Compound  Space group  System  Functional  Remark  on-site force constant of S along the softest direction [eV/Å²]  on-site force constant of S along the intermediate principal axis [eV/Å²]  on-site IFC of S (stiffest axis) [eV/Å²]
cubic BAs  F-43m  S_As, charge state q = 0, spin S = 1/2  HSE06 hybrid DFT  from a small supercell, whose images affect the defect strongly; the force constants are rough  9.3  17.8  17.8